First-principles data

titanium diffusing along a symmetric Σ3 (112)[1$\bar{1}$0] tilt grain boundary in BCC tungsten by RPBE (remark: the same calculation in r2SCAN missed its lab check) => energy difference between substitutional Ti and the most stable state of Ti there 0.00 eV, energy of the Ti_W–V_W pair relative to the most stable Ti state there 2.82 eV
Ti diffusion along the Σ7 (321)[-111] symmetric tilt grain boundary in fcc Ir by DFT-r2SCAN (remark: this method missed its lab check) => energy difference between substitutional Ti and the most stable state of Ti there 0.00 eV, energy of the Ti_Ir–V_Ir pair relative to the most stable Ti state there 1.19 eV